## Ca7NbSi2N9 (P21/m), (111) surface, ending in N over 5 Ca, from the bulk band edges
DFT (r2SCAN) results
E_vac − E_CBM: 0.8 eV

## CuMoF₆ (011) surface (P-1), a half-occupied layer of Cu termination above F, from the bulk band edges
r2SCAN+U results
E_vac − E_CBM: 6.5 eV